[r²SCAN+rVV10] rhombohedral GeTe(11-20) on tetragonal CuGaTe2(110): work of separation per unit area = 0.70 J/m², shortest distance across the interface = 2.64 Å, interface dipole = -0.01 eV
[r²SCAN+rVV10] orthorhombic Co2Si(100) on trigonal SiTe2(10-10): work of separation per unit area = 2.95 J/m², shortest distance across the interface = 2.21 Å, ΔΦ (Co2Si relative to SiTe2) = -0.57 eV
[r²SCAN+rVV10] trigonal SnSe2(0001) on cubic AlAs(111)A: work of separation per unit area = 1.22 J/m², shortest distance across the interface = 2.37 Å, interface dipole = 0.46 eV
[r²SCAN+rVV10] tetragonal BaWO4(101) on TiO2(101) (P4_2/mnm): work of separation per unit area = 0.88 J/m², shortest distance across the interface = 1.94 Å, interface dipole = -2.05 eV
[r²SCAN+rVV10 with HSE06 band edges] monoclinic Lu2SiO5(10-1)/cubic InP(110) heterostructure: ΔE_v (Lu2SiO5 relative to InP) = -2.42 eV, ΔE_c (Lu2SiO5 relative to InP) = 2.72 eV
[DFT-HSE06] F-43m CuCl(110) on I-42d CuGaSe2(110) (remark: this method missed its lab check): ΔE_v (CuCl relative to CuGaSe2) = -0.25 eV, ΔE_c (CuCl relative to CuGaSe2) = 0.73 eV
[r²SCAN+rVV10 with HSE06 band edges] monoclinic Pd5B2(100)/rhombohedral Fe2O3(01-12) contact (remark: this method failed a lab check: a barrier's change between two metals on one substrate): n-type Schottky barrier = 1.10 eV, p-type Schottky barrier = 2.34 eV
[r²SCAN+rVV10] PtSi(210) with a Nb(110) overlayer (remark: this method failed its lab check): interface separation energy = 3.66 J/m², W_adh (upper limit 2 × metal surface energy) = 3.66 J/m², Young's contact angle = 61 °
[r²SCAN+rVV10] hexagonal Zn(0001) on trigonal CaSb2O6(10-11): shortest distance across the interface = 1.92 Å, interface dipole = -0.89 eV
[r²SCAN+rVV10 with HSE06 band edges] P42/n Zr3Ge(100) on Pnnm FeP2(101) (remark: this method failed a lab check: a barrier's change between two metals on one substrate): n-type Schottky barrier = 0.58 eV, p-type Schottky barrier = 1.04 eV
[r²SCAN+rVV10] rutile IrO2(110) on spinel ZnRh2O4(100) (remark: this method failed a lab check: work of separation): work of separation per unit area = 2.77 J/m²
[DFT-r2SCAN] HfRh contact to c-BN(001): γ_int = 2.73 J/m²